Simulation summary

With BLYP, we obtain for trigonal Co1 Cu2 In2 (space group P3m1) (at 4 GPa) (remark: doubtful) a magnetic moment of 0.09 μB/atom.
Calculations on tetragonal Al2 Ge1 S1 (space group I-42d) with r2SCAN meta-GGA yield a volume of 21.9 Å³/atom.
With GLLB-SC, we obtain for Cs2CaCd2Se4 (space group C2/m) (-1% biaxial strain in the (010) plane) a calculated smallest direct gap of 3.149 eV.
Calculations on tetragonal ordered MgS<sub>0.8</sub>Te<sub>0.2</sub> (space group I-4m2) (+2.25% biaxial strain in the (001) plane) with GGA-PBEsol yield a lowest optical phonon at the zone centre (negative if imaginary) of 51.21 cm⁻¹.
With HSE06 hybrid DFT, we obtain for Cd2Zn3S2Te3 (space group R3m) (+2.4% biaxial strain in the (0001) plane) a calculated smallest direct gap of 1.101 eV, an energy relative to the unstrained cell of 9.012 meV/atom and a mean in-plane stress, positive in tension of 2.115 GPa.
With GFN1-xTB (tight binding), we obtain for monoclinic Mo2 S2 Se4 W1 (space group Cm) a volume of 18.6 Å³/atom.
Calculations on NbP2 (space group C2/m) (+3.6% uniaxial strain along [010]) with r2SCAN+rVV10 yield an energy relative to the unstrained cell of 14.45 meV/atom and a uniaxial stress, positive in tension of 7.732 GPa.
Calculations on LiNbO3-type ZnGeO3 (space group R3c) with r2SCANh yield a volume of 9.4 Å³/atom.
Calculations on 1T-VSe2 (space group P-3m1) (+4.5% shear strain between [1-100] and [11-20]) with r2SCAN+D3(BJ)+SOC yield a density of states within about 0.2 eV of the Fermi level of 0.409 states/eV per atom, a largest spin moment on one atom of 1.352 μB and a largest orbital moment on one atom, in size of 0.025 μB.
Calculations on K4H2ClBr (space group P2/m) (at 2 GPa) with evGW0@r2SCAN yield a calculated band gap of 7.12 eV.
With GGA-PBEsol, we obtain for cubic Au1 Ca2 Ga1 (space group Fm-3m) (remark: without LO-TO splitting) a highest zone-center phonon of 202 cm-1.
With HSE12, we obtain for cubic Cu2 Ni1 Rh1 (space group Fm-3m) a calculated band gap of 0.00 eV.
With r2SCAN meta-GGA, we obtain for ZrV4Hf (space group F-43m) a density of states within about 0.2 eV of the Fermi level of 2.173 states/eV per atom.
Calculations on L12 CrPd3 (space group Pm-3m) (-1.5% uniaxial strain along [001]) with DFT-LDA yield a density of states within about 0.4 eV of the Fermi level of 1.128 states/eV per atom, a largest spin moment on one atom of 2.701 μB, an energy relative to the unstrained cell of 1.390 meV/atom and a uniaxial stress, positive in tension of -2.194 GPa.
Calculations on tetragonal Ba1 F1 O2 Sc1 (space group P4/mmm) with HSE06 hybrid DFT yield a calculated smallest direct gap of 5.250 eV.
Calculations on NbNi2Mg (space group P4/mmm) with HSE06 hybrid DFT yield a density of states within about 0.2 eV of the Fermi level of 0.322 states/eV per atom and a mean Fermi velocity of 5.984 10⁵ m/s.